A substitutional Co atom ($\mathrm{Co_{Si}}$) in diamond cubic elemental silicon (space group Fd-3m) (substitution level 1/32) was studied in EV93, where its net spin moment of the cell equals 0.998 μB and its largest spin moment on one atom equals 0.684 μB.
Within PBEsol+U, F substituting for O ($\mathrm{F_{O}}$) in Ba$_{2}$TiSnO$_{6}$ (space group Fm-3m) (substitution level 1/24) is found to have a net spin moment of the cell of 0.998 μB and a largest spin moment on one atom of 0.421 μB.
Cu substituting for Pd ($\mathrm{Cu_{Pd}}$) in MnPdO$_{4}$ (space group P2$_{1}$/c) (substitution level 1/6) was studied in DFT-PBEsol (remark: doubtful: it relaxed to a cell whose proportions differ from the given one's by over 8%), where its net spin moment of the cell equals 1.595 μB and its largest spin moment on one atom equals 2.205 μB.
Ga substituting for Mg ($\mathrm{Ga_{Mg}}$) in post-perovskite magnesium metagermanate (substitution level 1/6) was studied in DFT-r2SCAN, where its net spin moment of the cell equals 0.926 μB and its largest spin moment on one atom equals 0.419 μB.
Within vdW-DF-cx, a neutral O vacancy ($\mathrm{V_{O}}$) (site 2 of 4) in InCu$_{3}$Ga$_{4}$O$_{8}$ (space group Pmm2) (32 atoms/cell) (remark: doubtful) is found to have a net spin moment of the cell of 0.001 μB.
Within DFT-HSE06, a neutral Ti vacancy in a sheet of Hf2TiS6 (36-atom cell) (remark: doubtful) is found to have a net spin moment of the cell of 4 μB.
Within DFT-PBEsol, Mg substituting for Mn ($\mathrm{Mg_{Mn}}$) in Rb$_{2}$MnF$_{5}$ (space group P4/mmm) (substitution level 1/4) (remark: doubtful: the cell isn't fully relaxed) is found to have a net spin moment of the cell of 3.51 μB and a largest spin moment on one atom of 3.264 μB.
Ag substituting for Ca ($\mathrm{Ag_{Ca}}$) in CaLa$_{2}$RuO$_{6}$ (space group P2$_{1}$/c) (substitution level 1/4) was studied in DFT-PBEsol, where its net spin moment of the cell equals 9 μB and its largest spin moment on one atom equals 1.325 μB.
Within HISS, a neutral Ti vacancy ($\mathrm{V_{Ti}}$) in Ti$_{4}$MnSe$_{8}$ (space group I-4m2) (26 atoms/cell) is found to have a net spin moment of the cell of 10 μB and a largest spin moment on one atom of 4.389 μB.
W substituting for Se ($\mathrm{W_{Se}}$) in Rb$_{2}$SeCl$_{6}$ (space group Fm-3m) (substitution level 1/4) was studied in DFT-PBEsol, where its net spin moment of the cell equals 2 μB and its largest spin moment on one atom equals 1.268 μB.
Al substituting for Si (site 4 of 4) in HfSi2C3 (space group P3m1) (25% Al) was studied in SCAN (remark: doubtful: the moment doesn't fit the electron count, so bands are partly filled on this k-mesh), where its net spin moment of the cell equals 0.536 μB and its largest spin moment on one atom equals 0.149 μB.
A neutral Si vacancy ($\mathrm{V_{Si}}$) in CaH$_{2}$ZnSiO$_{5}$ (space group Cc) (40 atoms/cell) was studied in DFT-PBEsol, where its net spin moment of the cell equals 2 μB and its largest spin moment on one atom equals 0.669 μB.
Mn substituting for Cd in MgCdHgTe3 (space group P-4m2) (1 in 4) was studied in DFT-PBEsol, where its net spin moment of the cell equals 5 μB and its largest spin moment on one atom equals 4.146 μB.
A neutral Pu vacancy in PuNTe (space group P4/nmm) (24-atom cell) was studied in HSE06+D3(BJ), where its net spin moment of the cell equals 24.5 μB and its largest spin moment on one atom equals 3.686 μB.
Within DFT-PBEsol, a neutral Li monovacancy (12-fold site) in orthorhombic AuLi7N2 (space group Cmmm) (supercell size: 40 atoms) is found to have a net spin moment of the cell of 1 μB and a largest spin moment on one atom of 0.366 μB.
Within r²SCAN+D3(BJ), Bi substituting for Se ($\mathrm{Bi_{Se}}$) (site 1 of 9) in Hf$_{3}$Zr$_{2}$SSe$_{9}$ (space group P3m1) (substitution level 1/36) (remark: doubtful: the moment doesn't fit the electron count, so bands are partly filled on this k-mesh) is found to have a net spin moment of the cell of 0.556 μB and a largest spin moment on one atom of 0.198 μB.